Simulation summary

According to PBEsol, a (100)-oriented EuCrO4 surface in I41/amd (7.3 Å film) has a highest spin moment of any atom of 6.414 μ_B.

At the PBEsol+U level, a (11-20)-oriented InZnVF6 surface in P312 (10.7 Å film) shows a highest spin moment of any atom of 1.868 μ_B.